Calculated properties

compound & symmetry & system & theory & remark & result \\
\hline
amorphous phase of In-Ga-Zn-O with 2:2:1 cation stoichiometry & - & O atom (bonded to 3 Ga; 3.28 Å from the defect) at interstitial H (charge +1; as a hydroxyl; nearest metals Ga at 2.2 Å, Ga at 2.5 Å, Ga at 2.7 Å, In at 2.8 Å and Ga at 3.3 Å) & DFT-r2SCAN & not checked against measurements; a learned potential made the glass; without the cell's charged background, about 0.2 eV higher per unit of positive charge; with the core hole its sign may differ & initial-state O 1s core-level binding energy shift relative to the O average in the defect-free film 0.90 eV; O 1s binding energy shift without final-state effects, relative to the same atom in the absence of the defect 0.01 eV \\
zinc blende Si0.5Ge0.5 & - & vacancy on the Ge sublattice (V(Ge)), an ordered alloy, charge -3, spin 1/2, about C2v symmetry, nucleus: Ge with 4 Si at 2.41 to 2.56 Å, 2.56 Å from the atom with the most spin, mean of 2 alike & DFT-HSE06 & a lower, rearranged state exists; the state is in doubt; the isotropic part lacks core polarization & ⁷³Ge isotropic HF parameter a -54.5 MHz; b(⁷³Ge) (hyperfine tensor with A∥ = a + 2b) -3.52 MHz \\
single gas-phase pair of neutral Cl and Zn atoms & - & energies in the center-of-mass system, classical scattering by the repulsive branch of the lowest state identified & scalar-relativistic LDA & not checked against measurements & MTCS at 100 eV 3.15 Å²; MTCS at 300 eV 1.86 Å²; MTCS at 1000 eV 0.981 Å²; MTCS at 3000 eV 0.469 Å² \\
Σ85 (13 1 0)[001] symmetric tilt grain boundary in bcc W & - & - & DFT-PBEsol & not checked against measurements & work of separation 7.05 J/m2 \\
a-InGaZnO4 (cooling rate 3 K/ps) & - & In atom (bonded to 6 O; 3.00 Å from the defect) at an O vacancy holding two H (charge +2; as one H on metal and a hydroxyl; the missing O was bonded to 2 In, 1 Ga and 1 Zn; nearest metals Ga at 1.9 Å, Zn at 2.1 Å, In at 2.3 Å, In at 2.5 Å and Zn at 3.3 Å) & LAK on r²SCAN geometries & such values missed their lab check, which had only other elements; a learned potential made the glass & QCC C_Q for In-115 241 MHz \\
gas-phase dissociative ionization e⁻ + Ti(OiPr)3 → Ti(OiPr)2 + OiPr⁺ (rearranged) + 2 e⁻ & - & - & B2GP-PLYP-D3(BJ)//ωB97X-D3(BJ) & not checked against measurements & thermochemical threshold Eth(0 K) 10.36 eV \\
Nb & Im-3m & freestanding [110]-oriented nanowire, 1.34 nm in diameter,, temperature 300 K, axial current flow, 36 atoms in the 1D unit cell & PBEsol + non-self-consistent spin-orbit coupling on rescaled r²SCAN geometries & not checked against measurements; functionals differ widely on its moments; the k-mesh may miscount a channel & ballistic conductance G with a rigid -0.2 eV shift of the Fermi level 8.92 G₀; ballistic conductance G with a rigid -0.1 eV shift of the Fermi level 10.8 G₀; ballistic conductance G with a rigid +0.1 eV shift of the Fermi level 9.71 G₀; ballistic conductance G with a rigid +0.2 eV shift of the Fermi level 9.79 G₀ \\
the aqueous reaction H2O + Ge(OH)3(GeH3) → GeH4 + Ge(OH)4 & - & undissociated molecules at 1 mol/L in pure water, no explicit solvent & ωB97M-V/C-PCM//B3LYP-D4 & checked against only a few measurements & ΔG_rxn at 25 °C -18.8 kJ mol⁻¹ \\
the gas-phase reaction Ta(N(CH3)2)5 → Ta(CH3NCH2)(N(CH3)2)3 + HN(CH3)2 & - & - & rev-vdW-DF2//PBE0-D3(BJ) & the same calculation in ωB97M-V missed its lab check on main-group barriers & activation enthalpy at 298 K (one step) 122.5 kJ mol⁻¹ \\
fluorinated bixbyite In2O3(111), with 3.4 F per nm² & - & ligand transfer F* + Si(CH3)3(NMe2) → NMe2* + SiF(CH3)3, which hands NMe2 to a top In atom (originally bonded to 3 O and 3 F), 1.78 nm² cell & HSE06-D3(BJ)//r²SCAN+rVV10 & r2SCAN+rVV10 missed its lab check on barriers; a higher saddle may lie on the way; includes a rearrangement after desorption; the barrier may be largely the molecule's release from another site & overall energy barrier, desorption included (largest energy rise from any state to any later state) 1.76 eV \\
Cl atom elimination from ZrCl4(CO) upon gas-phase electron capture to leave the ZrCl3(CO)⁻ anion & - & - & r²SCAN-D4//ωB97X-D3(BJ) & not checked against measurements & thermochemical threshold Eth(0 K) 1.84 eV \\
hydrogen interstitial defect in amorphous In-Ga-Zn oxide of metal composition In:Ga:Zn = 5:1:3 & - & q = -1, μ₃-H with r(In–H) = 1.81, 2.29, 2.42 Å and shortest r(O···H) = 2.44 Å & DFT-r2SCAN & a learned potential made the glass; this method's wavenumbers just missed their lab check & highest harmonic vibrational frequency of H 1562 cm^-1; net Bader charge of H -0.47 e \\
surface dissociation step NCCN(ad) → 2 CN(ad) on ruthenium(0001) & - & - & r²SCAN+rVV10//rev-vdW-DF2 & not checked against measurements & ΔE_rxn (species adsorbed separately) -1.44 eV \\
clean Si(001)-(2×1) under +3.0% biaxial strain & - & reaction C (adatom) + Si (top layer) → C (top layer) + Si (adatom) (an adatom's exchange into the top layer), surface supercell of 2.51 nm² & RPBE//r²SCAN+rVV10 & not checked against measurements; a bare dimer is flat rather than buckled in some state; on this stretched face a flat dimer may be lower & reaction energy ΔE -0.19 eV; ΔEr (product at best site found) -0.19 eV \\
ionization equilibrium [Si(C6H4O2)(OH)3]⁻ ⇌ H⁺ + [SiO(C6H4O2)(OH)2]²⁻ in water & - & ligand, in any protonation state: catecholate & ωB97M-V/SMD//B3LYP-D4 with 12 explicit outer waters & this method missed its lab check; the method's mean absolute error on like measurements is 1.6 log units & negative base-10 logarithm of the acid dissociation constant at 25 °C 12.6; standard reaction Gibbs energy at 25 °C 71.6 kJ mol⁻¹ \\
the reaction HN(CH3)2* → N(CH3)2* + H* on N-terminated ε-TaN(10-11) & - & - & optB88-vdW//rev-vdW-DF2 & not checked against measurements & ΔE_rxn (species adsorbed separately) -0.91 eV \\
TiSi2 & Fddd & migration of the F interstitial, a < b < c & DFT-r2SCAN & not checked against measurements; by separate channels that join only at a higher energy & energy barrier to diffusion parallel to the (010) plane uncorrected for zero-point vibrations 0.33 eV; ZPE-corrected diffusion barrier in the (010) plane 0.33 eV \\
the gas-phase ion-pair formation e⁻ + Mn(OH) → Mn⁺ + OH⁻ + e⁻ & - & - & ωB97M-V//ωB97X-D3(BJ) & not checked against measurements & thermochemical threshold Eth(0 K) 8.96 eV \\
Mo5/Cu(100) & - & unreacted with the surface & RPBE & the same calculation in r2SCAN+rVV10 missed its lab check; rests on an intact structure that is metastable against reacting with the surface & energy of the heaped or upright form less the flat-lying form -0.49 eV \\
reaction Mo((CH3)3CN)(N(CH3)2)* → Mo(N(CH3)2)* + (CH3)3CN* on Si-terminated Mo5Si3(110) & - & - & harmonic transition-state theory on rev-vdW-DF2 & this method missed its lab check on barriers; no saddle was found on the path & log10 of the reverse rate coefficient in s⁻¹ per surface site at 300 °C, for unit coverages of the reacting species 9.2 \\
NEt3 adsorbed on Co(0001), with a full layer of H in fcc hollows & - & coverage 1.19 per nm², intact & rev-vdW-DF2 & not checked against measurements & adsorption energy, negative when adsorption is favourable -0.53 eV \\
GaN & - & W substitutional on Ga (W(Ga)) & DFT-r2SCAN & the spin is unsure & unpaired electron count at charge +3 0.0; unpaired electron count at charge +2 1; unpaired electron count at charge +1 2; local magnetic moment on the W atom in charge state +2, within its PAW sphere 0.78 μB; local magnetic moment on the W atom in charge state +1, within its PAW sphere 1.58 μB \\
alpha-Si3N4 & - & Br substitutional on N (Br(N)), 6c site, 3-fold coordinated by silicon, average site–Si distance 1.73 Å & DD-RSH-CAM & a charge may not be stable; the carriers may be the host's own & (2-/3-) triple acceptor level above the valence band 6.54 eV; (2-/3-) triple acceptor level below the conduction band 0.71 eV; (3-/4-) transition level above the valence band 6.74 eV; (3-/4-) transition level below the conduction band 0.51 eV \\
otherwise clean 2×1-reconstructed Si(001) under an in-plane strain of +1.5% & - & reaction SiH2* → SiH* + H* (decomposition of an adsorbed fragment; the group's H moves to a surface Si atom that is bonded to its site) bridging neighbouring atoms of two dimers in one row (Si and Si), surface supercell of 2.44 nm² & r²SCAN+rVV10 & this method missed its lab check on barriers; a bare dimer is flat rather than buckled in some state; a state with two lone dangling bonds may have a lower, spin-polarized form; on this stretched face a flat dimer may be lower & activation barrier 0.95 eV; reverse barrier 0.84 eV \\
HF adsorbate on the mixed molybdenum/nitrogen termination of beta-Mo2N(001) & - & - & rev-vdW-DF2 & this method missed its lab check on binding energies & harmonic free energy of adsorption at 10 Pa and 200 °C 0.50 eV; harmonic free energy of adsorption at 10 Pa and 300 °C 0.70 eV; harmonic free energy of adsorption at 10 Pa and 400 °C 0.91 eV \\
SrHfO3 with the perovskite structure & - & stress-free Pnma structure, pseudocubic axes a ≤ b ≤ c, single domain, 0 K, constant strain & DFT (LDA) & - & static κ along the a axis 29.2; static κ along the b axis 27.1; static dielectric constant along c 27.1 \\
GaAs & F-43m & relaxed shear on the (111) plane in the [11-2] direction at a fixed hydrostatic pressure of −2 GPa, stress and strain measured from equilibrium at that pressure & DFT-PBEsol & not checked against measurements; another distortion may set in much earlier & ideal shear strength τ_max (first peak of true stress vs. strain) 5.24 GPa; engineering shear strain at peak shear stress 31.5 % \\
gas-phase dissociation SiMe2(vinyl) → SiMe(vinyl) + CH3 & - & - & PBE0-D3(BJ)//ωB97X-D3(BJ) & not checked against measurements & bond dissociation energy (BDE) at 0 K 2.78 eV \\
reaction Ru(C6H6)* → Ru* + C6H6* on Al-terminated RuAl(100) & - & - & RPBE//rev-vdW-DF2 & only an estimate, as no saddle converged & activation barrier relative to the adsorbed reactant 2.17 eV \\
gaseous TeH(iPr)⁺ & - & doublet, cation of: hydrido(isopropyl)tellurium & ωB97X-D3(BJ) & - & zero-point vibrational energy 2.743 eV \\
amorphous In-Ga-Zn oxide (In:Ga:Zn = 2:1:1) & - & mean spectrum of 8 random O atoms, defect-free, quenched sample 2, 1 eV broadening, energy scale calibrated to ZnO's measured peak & r²SCAN with a full core hole & such values missed their lab check; a learned potential made the glass & onset energy of the oxygen K-edge NEXAFS spectrum at the 0.25 Mb level 531.75 eV; E_centroid (O K-edge XAS, 528–548 eV) 538.54 eV; energy of the 1st of 2 peaks in the oxygen K-edge X-ray absorption spectrum 533.8 eV; hν at the 2nd of 2 O K-edge absorption maxima 537.5 eV \\
C36 Laves phase Cr2Ti & - & r2SCAN-relaxed structure & DFT-r2SCAN & - & ρ₀λ product along a (constant mean free path approximation) 15.7 ×10⁻¹⁶ Ω m²; ρλ along the c axis at constant λ 17.0 ×10⁻¹⁶ Ω m²; ρ×λ figure of merit (constant mean free path, from the isotropic average of the conductivity tensor) 16.1 ×10⁻¹⁶ Ω m² \\